Si dangling bond with three N back-bonds plus an added S atom near the interface between SiO2 and Si3N4, 6.8 angstroms inside the Si3N4 (amorphous) from interface 1 / r²SCAN (remark: one site in one model; a metastable level in HSE06; the glass itself may hold the carrier; a lower structure may be missing; the passivant also bonds to other atoms; the same calculation in HSE06 missed its lab check) / -1/-2 trap level above the valence band edge of amorphous Si3N4 2.69 eV
nitrogen vacancy (V_N) close to the interface between amorphous Al2O3 and amorphous Si3N4, 2-coordinated site (all Si) in amorphous Si3N4, 4.1 Å away from interface 2 / TASK (remark: one site in one model; one charge is only metastable; the glass itself may hold the carrier; its rebonding leaves an atom further out short of a bond; not converged with the cell's size; the same calculation in HSE06 missed its lab check) / +3/+1 trap level above the valence band edge of amorphous Si3N4 -0.18 eV